{"compound": "rock-salt MgO", "system": "cobalt dopant on a magnesium site (Co_Mg), uncharged, 3 unpaired e⁻", "method": "HSE06", "remark": "its small supercell probably lowers the symmetry", "on-site spring constant k_min of cobalt in the most compliant direction [eV/Å²]": 10.7, "on-site force constant of Co along the intermediate principal axis [eV/Å²]": 12.9, "on-site force constant of Co along the stiffest direction [eV/Å²]": 12.9}